amorphous InGaZnO_x (In/Ga/Zn molar ratio 1/3/6), Ga atom (neighbours O at 1.82, 1.85, 1.85 and 1.95 Å; nearest metal In at 3.05 Å), defect-free, quenched sample 8
functional: LAK ΔSCF on r2SCAN geometries
remark: not checked against measurements; a learned potential made the glass
ΔBE(Ga 2p) relative to the Ga mean in the defect-free film: 0.18 eV

interstitial O defect in the near-interface region of a SiO2/4H-SiC(1-100) stack, 0.1 Å into the amorphous SiO2 from interface 2, bonded to 1 C + 2 Si at charge +2, bonded to 2 Si at charge -2, Fermi level at the VBM of 4H-SiC, against O2 molecules
functional: HISS
remark: one site in one model; its rebonding leaves an atom further out short of a bond; its depth differs with its charge; not checked against measurements
ΔH_f (q = -1): 2.18 eV
ΔH_f (q = -2): 4.89 eV

ferroelectric o-phase (Pca21) Hf0.5Zr0.5O2 (001) layer between two grounded Ti-terminated TiN (111) contacts, 8 cation planes thick, ordered alloy, rock-salt TiN strained to fit the film, abrupt single-domain model, polarization counted from cubic fluorite, polarized from bottom to top, with one added O atom between cation planes 4 and 5 from the bottom, one per 79 Å², neutral cell
functional: RPBE on r2SCAN+rVV10 geometries
remark: not checked against measurements; the added atom left the layer that it was put in; the film became distorted at an interface
formation energy of the inserted oxygen atom relative to O2 at 0 K, uncorrected: -3.90 eV

Zr segregated to the coincidence interface between Ru(0001) and Si-terminated 3C-SiC(111), one solute atom per 0.76 nm², matched at 4:3 surface cells, rotated by 30°, SiC strained by 1.4% and 1.4%
functional: r2SCAN meta-GGA
remark: this method missed its lab check; an idealized interface, with no sites tried inside the SiC; a lower, rearranged form on a fracture surface isn't counted; includes a transfer of charge that parted faces wouldn't have
Rice-Wang ΔW_sep per solute, solute retained on the cleaved SiC surface (< 0 embrittling): 1.75 eV
shift in the work of separation per unit interface area due to segregation, for cleavage leaving the solute on SiC: 0.37 J/m^2

Nb self-diffusion in bulk bcc Nb
functional: r2SCAN meta-GGA
remark: this method missed its lab check
Nb vacancy formation energy: 2.80 eV
self-interstitial formation energy E_f^SIA of Nb: 3.86 eV

gas-phase dissociation YCl2(NHtBu)⁺ (rearranged) → YCl2 + NHtBu⁺ (rearranged)
functional: ωB97M-V//ωB97X-D3(BJ)
remark: not checked against measurements
reaction energy for dissociation at 0 K: 1.04 eV

amorphous oxide of In and Ga in the atomic ratio 1:5, Ga atom (bonded to 4 O; 2.61 Å from the defect) at interstitial H (charge -1; as a hydroxyl; nearest metals In at 2.5 Å, Ga at 2.6 Å, Ga at 2.6 Å, In at 3.0 Å and Ga at 3.2 Å)
functional: HSE06 on r2SCAN geometries
remark: such values missed their lab check; a learned potential made the glass; metals trap two of the electrons, and in HSE06 such forms are almost never as stable as charge +1
C_Q(⁷¹Ga): 25.7 MHz

IrO2 (iridium dioxide) [P4_2/mnm], Ga on the O site
functional: r2SCAN meta-GGA
Bader charge on Ga: 1.31 e
local magnetic moment on Ga: 0 Bohr magnetons
trace of the relaxation volume tensor: 8.8 Å³
shortest Ga-O interatomic distance: 1.90 Å
shortest Ga-Ir interatomic distance: 2.33 Å

TaC (tantalum monocarbide) [Fm-3m], I interstitial defect, I takes a site of C and pushes that atom out, under 1 bar of I2, if no compound forms
functional: r2SCAN+rVV10 on rescaled r2SCAN geometries
remark: not checked against measurements; the small cell strains the interstitial, raising its energy
base-10 logarithm of the solid solubility of iodine at 100 °C in atoms per matrix atom: -195.0
base-10 logarithm of the solid solubility of iodine at 400 °C in atoms per matrix atom: -110.1
base-10 logarithm of the solid solubility of iodine at 800 °C in atoms per matrix atom: -70.8

sapphire (aluminium oxide), Si on the Al site, net spin 1 μB at charge 0 and 0 μB at charge -1, in a metastable form at charge 0
functional: HSE06 + one-dimensional multiphonon theory
remark: it has rearranged away from the named sites; one charge is never the lowest (negative U); near or past the s-wave limit, so it only shows fast capture; such values missed their lab check badly, and real capture can be far faster
direct non-radiative multiphonon capture cross-section for electrons at 300 K, defect initially in charge state 0: 7.6e-14 cm²
direct non-radiative multiphonon capture cross-section for electrons at 150 K, defect initially in charge state 0: 1e-13 cm²
direct non-radiative multiphonon capture cross-section for electrons at 450 K, defect initially in charge state 0: 6.5e-14 cm²
direct multiphonon rate coefficient for electron capture at T = 300 K into the defect with initial charge q = 0: 1.4e-06 cm³/s
apparent activation energy for thermally activated electron capture, from σ_n(T) near 300 K, capture at charge 0: -0.01 eV

association complex formed by MoBr4 and SiH2I2 in the gas phase before they exchange ligands to yield MoBr3I and SiH2BrI, triplet
functional: ωB97X-D3(BJ)
Mo-Br internuclear distance for the bond broken in going from reactants to products: 2.39 Å
Mayer bond order of the Mo–Br bond broken in the reaction: 1.07
Si-I internuclear distance for the bond broken in going from reactants to products: 2.45 Å
Mayer bond order of the Si–I bond broken in the reaction: 1.02
Mo–I separation for the bond created by the reaction: 2.88 Å
Mayer bond order (MBO) of the Mo–I bond created during the reaction: 0.49

gaseous SbFBr2, name: dibromofluoroantimony
functional: G0W0@ωB97X-D3(BJ)//ωB97X-D3(BJ)
remark: not checked against measurements
ionization energy of occupied level 2, counted from the highest, degenerate levels grouped: 10.9 eV
ionization energy of occupied level 3, counted from the highest, degenerate levels grouped: 11.1 eV
ionization energy of occupied level 4, counted from the highest, degenerate levels grouped: 11.5 eV
ionization energy of occupied level 5, counted from the highest, degenerate levels grouped: 12.1 eV
ionization energy of occupied level 6, counted from the highest, degenerate levels grouped: 12.9 eV
ionization energy of occupied level 7, counted from the highest, degenerate levels grouped: 15.1 eV

amorphous In-Ga oxide (In:Ga = 1:2), Ga atom (bonded to 4 O and 1 H; to 4 O without the defect; 1.89 Å from the defect) at an O vacancy holding one H (charge +1; as H on metal; the missing O was bonded to 3 Ga; nearest metals Ga at 1.9 Å, Ga at 1.9 Å, Ga at 2.6 Å, In at 3.2 Å and Ga at 3.3 Å)
functional: r2SCAN meta-GGA
remark: such values missed their lab check; a learned potential made the glass
C_Q(⁷¹Ga): 30.0 MHz
η_Q: 0.16

diamond cubic Si [Fd-3m], interstitial Ti, charge 0, spin 1, about C3v symmetry, nucleus: Si with 4 Si at 2.33 to 2.44 Å and 1 Ti at 2.43 Å, 2.43 Å from the atom with the most spin
functional: PBEsol on HSE06 geometries
remark: the ground state is unsure; the isotropic part lacks core polarization
isotropic part of the ²⁹Si hyperfine tensor: 11.0 MHz
anisotropic part b of the silicon-29 hyperfine interaction (where A∥ = a + 2b): -0.27 MHz

AlN (aluminum nitride) [P6_3mc], Ge replacing Al at a screw-type threading dislocation with a c-type Burgers vector, Burgers vector [0001], line along [0001], lowest core structure found, one defect per 10.0 Å of line
functional: HSE06 on r2SCAN geometries
remark: not checked against measurements
stable q (core site, E_F − E_V = E_g/2): 1 e
most stable charge state in the bulk with the Fermi level at mid-gap: 1 e
Fermi level above the bulk VBM at which the defect at the core changes between charge states +1 and -1: 2.88 eV
+1/-1 charge-state transition energy in the bulk crystal, away from the dislocation, referenced to the bulk valence band edge: 4.76 eV

amorphous oxide of In and Zn in the atomic ratio 1:5, Zn atom (bonded to 4 O; 2.10 Å from the defect) at an O vacancy holding one H (charge +1; as H on metal; the missing O was bonded to 4 Zn; nearest metals Zn at 1.9 Å, Zn at 2.0 Å, Zn at 2.1 Å, Zn at 2.1 Å and Zn at 3.5 Å)
functional: r2SCAN meta-GGA
remark: not checked against measurements; a learned potential made the glass; without the cell's charged background, about 0.2 eV higher per unit of positive charge; with the core hole its sign may differ
initial-state Zn 1s core-level shift (CLS) from the mean Zn binding energy in the defect-free film: 0.57 eV
initial-state ΔBE(Zn 1s) vs. the same atom without the defect: 0.23 eV

CH2CCHC* → CHCCHC* + H*, Al/Cu-terminated θ-CuAl2(101)
functional: r2SCAN+rVV10//rev-vdW-DF2
remark: the same calculation in rev-vdW-DF2 missed its lab check; the surface itself rearranges
forward activation barrier from the adsorbed reactant: 1.56 eV

hydroxylated monoclinic HfO2(-111) surface (terminal OH 2.3 nm⁻², bridging OH 2.3 nm⁻²) after OH-to-F substitution of 3.1 nm⁻², recoil ejection of F from the surface, kick along the outward normal to the F atom, which has 2 F-Hf bonds to the surface and lies 1.11 Å below the highest atom, 1.31 nm² cell at 0 K
functional: r2SCAN meta-GGA
remark: not checked against measurements
E_removal (neutral F to infinite separation, unrelaxed): 7.43 eV

gas-phase protolysis Co(EtCp)2 + CH3OH → Co(CH3O)(EtCp) + EtCpH, EtCpH: 1-ethylcyclopentadiene
functional: transition-state theory with Eckart tunneling on PBE0-D3(BJ)//ωB97X-D3(BJ)
remark: the same calculation in ωB97M-V missed its lab check on rates; needs a change of spin, so may be far slower; another path, which needs no crossing of spins, may set the rate
log10 of the high-pressure-limit rate constant (cm³ molecule⁻¹ s⁻¹) at 100 °C on the quartet surface: -21.5
log10 of the high-pressure-limit rate constant (cm³ molecule⁻¹ s⁻¹) at 200 °C on the quartet surface: -19.9
log10 of the high-pressure-limit rate constant (cm³ molecule⁻¹ s⁻¹) at 300 °C on the quartet surface: -18.9
log10 of the high-pressure-limit rate constant (cm³ molecule⁻¹ s⁻¹) at 400 °C on the quartet surface: -18.1

HNMe2 adsorbed on a free monolayer of MoSe2, coverage 0.66 per nm², intact
functional: r2SCAN+rVV10
adsorption-induced deformation energy of the surface: 0.00 eV
adsorbate contribution to the deformation energy: 0.00 eV
ΔE_int of the deformed adsorbate and slab: -0.38 eV
E_c^nl contribution to E_ads: -0.23 eV

amorphous oxide of In and Zn in the atomic ratio 5:1, Zn atom (bonded to 5 O; 3.59 Å from the defect) at interstitial H (charge -1; as H on metal; nearest metals In at 1.9 Å, In at 2.0 Å, In at 2.9 Å, Zn at 3.1 Å and Zn at 3.4 Å)
functional: HSE06 on r2SCAN geometries
remark: such values missed their lab check; a learned potential made the glass; usually not the lowest form at this charge
⁶⁷Zn quadrupole coupling constant (C_Q): 11.7 MHz

amorphous oxide of Ga and Zn in the atomic ratio 1:2, O atom (neighbours Zn at 1.94 Å (which has 4 O), Ga at 1.95 Å (4 O), Zn at 1.99 Å (4 O), Zn at 2.06 Å (5 O); 3.65 Å from the defect) at interstitial H (charge -1; as H on metal; nearest metals Zn at 1.7 Å, Ga at 1.7 Å, Ga at 2.7 Å, Zn at 2.8 Å and Zn at 3.1 Å)
functional: r2SCAN meta-GGA
remark: such values missed their lab check; a learned potential made the glass; usually not the lowest form at this charge
electric quadrupole coupling constant C_Q of the O-17 nucleus: 2.23 MHz
η_Q: 0.53

cubic gallium(III) phosphide, Ti on the Ga site, charge 0, spin 1/2, about D2 symmetry, nucleus: P with 4 Ga at 2.36 Å, 5.95 Å from the atom with the most spin, mean of 4 alike
functional: HSE06 hybrid DFT
remark: the isotropic part lacks core polarization
isotropic ³¹P hyperfine coupling constant: 1.88 MHz
³¹P anisotropic hyperfine coupling constant b (A∥ = a + 2b): 0.21 MHz

rock-salt TiN [Fm-3m], S on Ti's site
functional: DFT (PBEsol)
remark: not checked against measurements
trace of the relaxation volume tensor: 2.4 Å³
formation energy sensitivity to equibiaxial tensile strain in the (001) plane, ∂E_form/∂ε: -72 meV/%
slope of defect formation energy vs. axial tensile strain, uniaxial stress in the [100] direction: -30 meV/%